Computed values

At the HISS level, the point defect Ta_{In} in zinc blende indium(III) phosphide (net spin 1 μB at charge +1 and 2 μB at charge 0) (remark: such values missed their lab check) shows an emission linewidth at 0 K for electron capture by the +1 charge state of 0.14 eV and a 0 K emission peak width (FWHM) for capture of a VBM hole by the 0 charge state of 0.14 eV.

At the DD-r²SCAN level, the point defect Zn_{Al} in alpha-aluminium oxide (R-3c, no. 167) (net spin 1 μB at charge 0 and 0 μB at charge -1) (remark: such values missed their lab check) shows an emission linewidth at 0 K for electron capture by the 0 charge state of 0.80 eV.

According to r²SCAN, a vacancy of O next to interstitial H in monoclinic HfO2 (P21/c) (on the O site with 4 Hf neighbours at a mean 2.20 Å, net spin 1 μB at charge 0 and 0 μB at charge -1, in a metastable form at charge 0) (remark: one charge is never the lowest (negative U); one vibration describes it poorly; the host also self-traps holes; such values missed their lab check) has a 0 K emission peak width (FWHM) for capture of a VBM hole by the -1 charge state of 0.47 eV.

At the HSE level, the point defect Pb_{Zn} in zinc blende ZnS (net spin 0 μB at charge +2 and 1 μB at charge +1) (remark: such values missed their lab check) shows an emission linewidth at 0 K for electron capture by the +2 charge state of 0.35 eV.

According to DD-r²SCAN, the point defect N_{i} in cubic boron nitride (net spin 2 μB at charge +1 and 1 μB at charge 0) (remark: such values missed their lab check) has an emission linewidth at 0 K for electron capture by the +1 charge state of 0.56 eV and a 0 K emission peak width (FWHM) for capture of a VBM hole by the 0 charge state of 0.65 eV.

At the HISS level, Sb on Hf's site in HfZrO4 (Pc) (net spin 0 μB at charge +1 and 1 μB at charge 0) (remark: one charge is never the lowest (negative U); the host also self-traps holes; such values missed their lab check) shows a 0 K emission peak width (FWHM) for capture of a VBM hole by the 0 charge state of 0.59 eV.

According to r²SCAN, the point defect K_{Al} in w-aluminum nitride (net spin 0 μB at charge 0 and 1 μB at charge -1) (remark: the spin is unsure; may be a broken-symmetry spin state; such values missed their lab check) has a 0 K emission peak width (FWHM) for capture of a VBM hole by the -1 charge state of 0.38 eV.

At the DD-r²SCAN level, Se on O's site in bixbyite In2O3 (Ia-3) (net spin 1 μB at charge +1 and 0 μB at charge 0) (remark: one charge is never the lowest (negative U); the host also self-traps holes; such values missed their lab check) shows a 0 K emission peak width (FWHM) for capture of a VBM hole by the 0 charge state of 0.36 eV.

At the HSE level, the Cd_{Ga}-V_{Ga} associate in wurtzite gallium(III) nitride (net spin 0 μB at charge 0 and 1 μB at charge -1, in a metastable form at charge -1) (remark: the same atoms are lower as another defect; such values missed their lab check) shows a 0 K emission peak width (FWHM) for capture of a VBM hole by the -1 charge state of 0.44 eV.

According to DD-r²SCAN, the Mg_{Si}-Li_{i} associate in quartz (silicon dioxide) (P3_221, no. 154) (net spin 1 μB at charge 0 and 0 μB at charge -1) (remark: such values missed their lab check) has an emission linewidth at 0 K for electron capture by the 0 charge state of 0.75 eV and a 0 K emission peak width (FWHM) for capture of a VBM hole by the -1 charge state of 0.73 eV.

At the HISS level, the Hf_{In}-V_{Ga} associate in InGaZnO4 (IGZO) (P2/m, no. 10) (with its cations ordered, on the In site with 6 O neighbours at a mean 2.19 Å, net spin 3 μB at charge +3 and 2 μB at charge +2) (remark: the same atoms are lower as another defect; the spin is unsure; an unsure charge correction; such values missed their lab check) shows an emission linewidth at 0 K for electron capture by the +3 charge state of 0.50 eV.

According to r²SCAN, the N_{C}-V_{C} associate in 4H-silicon carbide (P6_3mc, no. 186) (on the hexagonal site of C and the quasi-cubic site of C, net spin 0 μB at charge +3 and 1 μB at charge +2, in a metastable form at charge +2) (remark: the pair isn't bound at some charges; such values missed their lab check) has an emission linewidth at 0 K for electron capture by the +3 charge state of 0.35 eV.

At the r²SCAN level, the N_{Si}-Sn_{Si} associate in diamond cubic silicon (net spin 1 μB at charge 0 and 0 μB at charge -1) (remark: such values missed their lab check) shows a 0 K emission peak width (FWHM) for capture of a VBM hole by the -1 charge state of 0.17 eV.

According to HISS, the point defect Ir_{Ti} in rutile (titania) (net spin 0 μB at charge -1 and 1 μB at charge -2) (remark: depends on the cell's size; the host also self-traps holes; such values missed their lab check) has a 0 K emission peak width (FWHM) for capture of a VBM hole by the -2 charge state of 0.62 eV.

At the HISS level, Ir on Sn's site in rutile SnO2 (P42/mnm) (net spin 2 μB at charge +1 and 1 μB at charge 0) (remark: such values missed their lab check) shows an emission linewidth at 0 K for electron capture by the +1 charge state of 0.52 eV and a 0 K emission peak width (FWHM) for capture of a VBM hole by the 0 charge state of 0.51 eV.

According to HISS, the point defect K_{Ga} in beta-gallia (C2/m, no. 12) (on the Ga site with 4 O neighbours at a mean 1.84 Å, net spin 4 μB at charge +2 and 3 μB at charge +1, in a metastable form at charge +1) (remark: the same atoms are lower as another defect; the spin is unsure; such values missed their lab check) has an emission linewidth at 0 K for electron capture by the +2 charge state of 0.58 eV.

According to DD-r²SCAN, a vacancy of N next to interstitial H in beta-Si3N4 (P63/m) (on the N site with 3 Si neighbours at a mean 1.73 Å, net spin 1 μB at charge +1 and 0 μB at charge 0, in a metastable form at charge 0) (remark: one charge is never the lowest (negative U); a lower electronic state was found; such values missed their lab check) has an emission linewidth at 0 K for electron capture by the +1 charge state of 0.63 eV and a 0 K emission peak width (FWHM) for capture of a VBM hole by the 0 charge state of 0.63 eV.

According to HSE, the point defect N_{O} in hexagonal lanthanum(III) oxide (net spin 1 μB at charge +4 and 2 μB at charge +3, in a metastable form at charge +4) (remark: may be a broken-symmetry spin state; one charge is never the lowest (negative U); such values missed their lab check) has an emission linewidth at 0 K for electron capture by the +4 charge state of 0.45 eV.

At the r²SCAN level, interstitial Ga in zinc-blende GaP (F-43m) (net spin 1 μB at charge 0 and 0 μB at charge -1) (remark: one charge is never the lowest (negative U); such values missed their lab check) shows an emission linewidth at 0 K for electron capture by the 0 charge state of 0.15 eV and a 0 K emission peak width (FWHM) for capture of a VBM hole by the -1 charge state of 0.10 eV.

According to DD-r²SCAN, Mg on Zn's site next to a vacancy of O in wurtzite ZnO (P63mc) (net spin 1 μB at charge +1 and 0 μB at charge 0) (remark: one charge is never the lowest (negative U); the pair isn't bound at some charges; such values missed their lab check) has a 0 K emission peak width (FWHM) for capture of a VBM hole by the 0 charge state of 0.41 eV.